First-principles data

BiFrF6 (R-3, no. 148) / DFT-r2SCAN / electron band mass 1.30 m0